First-principles data

With DFT (PBE), we obtain for InAlAsSb in P3m1, no. 156 (remark: doubtful) a shear modulus (Hill average) of 24.25 GPa, a Young's modulus (Hill average) of 62.38 GPa, an elastic constant C11 of 83.02 GPa, an elastic constant C12 of 37.75 GPa, an elastic constant C13 of 23.64 GPa and an elastic constant C33 of 102.1 GPa. With PBEsol+U, we obtain for SnO in Fm-3m, no. 225 a shear modulus (Hill average) of 30.17 GPa, a Young's modulus (Hill average) of 82.72 GPa, an elastic constant C11 of 143.6 GPa, an elastic constant C12 of 82.95 GPa, an elastic constant C13 of 92.41 GPa and an elastic constant C33 of 137.2 GPa.